Crystal & Space group & System & Theory & Remark & Result \\
\hline
HfZrO4 & Pc & N on O's site, on the O site with 1 Hf + 2 Zr neighbours at a mean 2.11 Å, net spin 0 μB at charge +3 and 1 μB at charge +2, in a metastable form at charge +2 & HSE06 hybrid DFT & it has rearranged away from the named sites; a lower electronic state was found; the host also self-traps holes; such energies were too low in their lab check & vertical photoionization energy (hole release from charge +3) 5.27 eV \\
HfO2 & Pca21 & Ti on Hf's site next to a vacancy of O, charge -1, spin 1/2, on the O site with 4 Hf at a mean 2.18 Å, about C1 symmetry, nucleus: Ti with 6 O at 1.99 to 2.56 Å, part of the defect and with the most spin & PBEsol on HSE06 geometries & transition-metal guests' couplings missed their lab check; much of the isotropic part may be the PAW potential's error; the electron may be partly the host's own; the orbital term is left out, and may be large & isotropic ⁴⁷Ti hyperfine coupling a 26.1 MHz \\
otherwise clean Si(001)-2×1, with its top layer of Ge & - & band of the wag of SiH2 bonded to two Ge (one mode per cell) at the reacting site before the step SiH2* → SiH* + H* (bridging neighbouring atoms of two dimers in one row (Ge and Ge)), 2.4 nm² cell & rev-vdW-DF2 & - & harmonic wavenumber 598 cm-1 \\
reaction 13/3 Al(CH3CH(CH2)CH3)3(g) + [RuCl2(CO)3]2(g) → Ru2Al3(s) + 4/3 AlCl3(g) + 13 CH3C(CH2)CH3(g) + 6 CO(g) + 13/2 H2(g) & - & - & ωB97M(2) with measured sublimation enthalpies and rev-vdW-DF2's formation energy of the solid & the same calculation in ωB97M-V missed its lab check & reaction enthalpy at 298 K 6.44 eV \\
Zn(OH)(H2O)2-OSn(OH)3 cluster (model of an In-, Ga-, Zn- or Sn-based oxide such as IGZO or ITO) undergoing Zn-O bond cleavage by oxalic acid in aqueous solution & - & 3 further explicit waters, etchant at 1 mol/L, a path on which the metal first binds the new group & LC-ωPBE-D3(BJ)/SMD//B3LYP-D4 & this method missed its lab check; includes the metal's uptake of water; the metal may hold too few waters; forms with a further bridge, which can be much lower, were left out & Gibbs energy of the product complex relative to the separated reactants (25 °C) -152.5 kJ/mol \\
the aqueous cleavage of the Si-O bond of Si(OSiH3)F2-OSiH3 (a cluster model of SiO2) by HF2⁻ & - & 1 further explicit water, etchant at 1 mol/L, associative path & DLPNO-CCSD(T)/CBS//B3LYP-D4 plus ωB97M-V/SMD solvation & this method missed its lab check; with so few waters the separated reactants lie too high, so the etchant seems too reactive & Gibbs energy of the reactant complex relative to the separated reactants (25 °C) 21.8 kJ/mol; Gibbs energy of the first transition state relative to the separated reactants (Si-F forms, 25 °C) 23.1 kJ/mol; Gibbs energy of the first intermediate relative to the separated reactants (adduct, 25 °C) 3.1 kJ/mol; Gibbs energy of the second transition state relative to the separated reactants (Si-O forms, 25 °C) 26.7 kJ/mol; Gibbs energy of the second intermediate relative to the separated reactants (adduct, 25 °C) 30.9 kJ/mol; Gibbs energy of the third transition state relative to the separated reactants (Si-O breaks and 2 H transfers, 25 °C) 48.6 kJ/mol \\
scandium and vanadium co-doped HfO2, monoclinic P21/c polymorph, 3.12% and 3.12% of cation sites respectively & - & stress-free, one quasi-random Hf30ScVO64 cell & DFT (PBEsol) & - & mean static permittivity (at fixed strain) 19.8; lowest principal static permittivity (at fixed strain) 15.6; middle principal static permittivity (at fixed strain) 20.7; highest principal static permittivity (at fixed strain) 22.9 \\
Ga substituting for Al near the interface of Al2O3 on GaN(0001) & - & 4.8 Å into the amorphous Al2O3 from interface 1, the Ga face, (0001), of GaN against Al2O3, at a site bonded to 4 O & HSE06 hybrid DFT & one site in one model; one charge is only metastable; the glass itself may hold the carrier; this method missed its lab check; includes rebonding & mass-weighted displacement ΔQ between the charge states (0/-2) 14.2 amu^½ Å \\
near-interface V_O–H complex for HfO2/SiO2 on Si(001) in model 2 & - & 1.0 Å into the amorphous SiO2 from interface 1, the upper (001) face of Si against SiO2 & HISS & one site in one model; not checked against measurements & binding energy (positive if bound) relative to a free H atom (charge +1 before and after) 4.57 eV; binding energy (positive if bound) relative to a free H atom (charge 0 before and after) 2.29 eV; binding energy (positive if bound) relative to a free H atom (Fermi level at the VBM of Si) 2.82 eV; binding energy (positive if bound) relative to a free H atom (Fermi level at mid-gap of Si) 2.29 eV; binding energy (positive if bound) relative to a free H atom (Fermi level at the CBM of Si) 2.29 eV \\
quartz (silicon(IV) oxide) & P3_221 & Ge-for-Si substitution next to a Ga-for-Si substitution, charge 0, spin 1/2, about C1 symmetry, nucleus: O with 1 Si at 1.62 Å and 1 Ge at 1.71 Å, 2.8 Å from the atom with the most spin & HSE06 hybrid DFT & HSE06, which gave the structure, may spread the hole too far & isotropic ¹⁷O hyperfine coupling a 0.78 MHz; axial ¹⁷O hyperfine coupling b (A∥ = a + 2b) -6.52 MHz; quadrupole coupling eQVzz/h of ¹⁷O -7.05 MHz; field-gradient asymmetry η 0.41; net spin on the atom (in its Voronoi cell) 0.033 electrons; net p spin on the atom (in its PAW sphere) 0.031 electrons \\
Pb_1 on Ag(111) & - & - & transition-state theory on PBEsol with r²SCAN+rVV10's prefactor & the same calculation in r2SCAN+rVV10 missed its lab check on barriers; only a scale, as the barrier is under 3 kT & rate per path of hopping in the easiest direction (25 °C) 8.4e+10 s⁻¹; rate per path of hopping in the easiest direction (100 °C) 1.3e+11 s⁻¹; rate per path of hopping in the easiest direction (250 °C) 2.3e+11 s⁻¹; rate per path of hopping in the easiest direction (400 °C) 3e+11 s⁻¹ \\
MoF6 adsorbed on bare wurtzite ZnO(10-10) & - & coverage 0.75 per nm², reacted: split into MoOF5 (with O from the surface, on Zn) and F (on Zn), 1 Mo-F bond opened & rev-vdW-DF2//r²SCAN+rVV10 & not checked against measurements; other products may be lower & reactive adsorption energy from the gas (negative if exothermic) -2.49 eV \\
4H-SiC & P63mc & B on C's site next to Mg on Si's site, 4H polytype, charge -2, spin 1/2, on the quasi-cubic site of C and the quasi-cubic site of Si, about C3v symmetry, nucleus: C with 4 Si at 1.86 to 1.92 Å, 2.95 Å from the atom with the most spin, mean of 3 alike & r²SCAN on HSE06 geometries & - & net spin on the atom (in its Voronoi cell) 0.041 electrons \\
gas-phase dissociation CuF(hfac)⁺ → CuF⁺ + hfac & - & hfac: hexafluoroacetylacetonato & ωB97M-V//ωB97X-D3(BJ) & not checked against measurements; a ground state's spin is unsure & dissociation energy at 0 K 3.45 eV \\
Al at the coherent Rh(111)/Ru(0001) interface & - & one solute atom per 0.75 nm², matched at 1:1 surface cells, rotated by 0°, Ru strained by -0.6% and -0.6% & r2SCAN meta-GGA & this method missed its lab check; an idealized interface, with no sites tried inside the Ru; the host has moments that may be an artifact; the conductor would break within itself first & Rice-Wang change in the work of separation per solute atom (negative if embrittling) (solute on the Ru fracture surface) 1.29 eV; change in the work of separation per area (solute on the Ru fracture surface) 0.28 J/m² \\
amorphous phase of In-Ga-Zn-O with 3:2:1 cation stoichiometry & - & O atom (neighbours Ga at 1.82 Å (which has 5 O), Zn at 1.91 Å (4 O), Zn at 1.93 Å (5 O)), defect-free, quenched sample 4 & r2SCAN meta-GGA & not checked against measurements; a learned potential made the glass & initial-state O 1s binding-energy shift (relative to its element's mean in the defect-free film) -0.23 eV \\
rutile tin(IV) oxide & - & Zn-for-Sn substitution next to a Nb-for-Sn substitution, charge 0, spin 1/2, about Cs symmetry, nucleus: Zn with 5 O at 2.00 to 2.27 Å, part of the defect, 2.27 Å from the atom with the most spin & DD-PBE0 on HSE06 geometries & - & quadrupole coupling eQVzz/h of ⁶⁷Zn 19.8 MHz; net spin on the atom (in its Voronoi cell) -0.004 electrons \\
lanthanum-doped Hf0.25Zr0.75O2 in the polar Pca2_1 phase, La on 12.5% of cation sites with compensating V_O on 3.12% of O sites & - & stress-free, one quasi-random Zr21Hf7La4O62 cell, uniform polarization reversal with oxygen crossing the cation planes, through Pbcm & r2SCAN meta-GGA & not checked against measurements; the polar phase is strongly distorted; includes an atom's hop to another site & switching barrier 180.3 meV per formula unit; energy of the reversed state relative to the start, with the dopants left in place 28.0 meV per formula unit; spontaneous polarization (half the charge switched along c) 75.4 μC/cm² \\
dissociation of PH2(NiPr2) into PH(NiPr2) and H in the gas phase & - & - & B2GP-PLYP-D3(BJ)//ωB97X-D3(BJ) & not checked against measurements & bond dissociation energy at 0 K 2.97 eV \\
H at an interstitial site in amorphous In-Sn oxide (In:Sn = 5:1 at. ratio) & - & 155-atom sample no. 2 & r2SCAN meta-GGA & a learned potential made the glass; not checked against measurements & mean energy over all O sites, relative to the most stable form found (charge +1) 1.04 eV; standard deviation of the energy over all O sites (charge +1) 0.46 eV \\
an intermediate of the gas-phase ligand exchange Ru(MeCp)2 + Al(CH3)3 → Ru(MeCp)(CH3) + Al(MeCp)(CH3)2 & - & singlet, with both the old and the new bonds & PW6B95-D3(BJ)//ωB97X-D3(BJ) & not checked against measurements & enthalpy at 298 K relative to the separated reactants 119.2 kJ/mol \\
reaction Al(N(CH3)2)2I* → Al(N(CH3)2)I* + N(CH3)2* on Al-terminated D023-ZrAl3(110) & - & - & rev-vdW-DF2 & - & Al-N distance in the transition state (breaking bond) 2.89 Å; magnitude of the transition state's imaginary frequency (rigid slab) 147 cm-1; net Bader charge on the adsorbate in the transition state -1.41 e; zero-point correction to the forward barrier -0.05 eV \\
2H-aluminium nitride & - & Si-for-Al substitution next to a Hf-for-Al substitution, charge -1, spin 1/2, about Cs symmetry, nucleus: Al with 4 N at 1.86 to 1.89 Å, 3.36 Å from the atom with the most spin, mean of 2 alike & PBEsol on HSE06 geometries & - & quadrupole coupling eQVzz/h of ²⁷Al -1.95 MHz; net spin on the atom (in its Voronoi cell) 0.008 electrons \\
surface formed when 3.1 F atoms per nm² are added to clean Ge(100) with p(2×2) dimer buckling & - & recoil ejection of GeF from the surface, kick along the outward normal to the group GeF as a whole, which has 3 Ge-Ge bonds to the surface and whose Ge lies 1.67 Å below the highest atom, 1.28 nm² cell at 0 K & RPBE on r²SCAN geometries & the same calculation in r2SCAN missed its lab check on differences between elements' cohesive energies & frozen-atom removal energy (to take neutral GeF far away with every atom frozen) 3.50 eV \\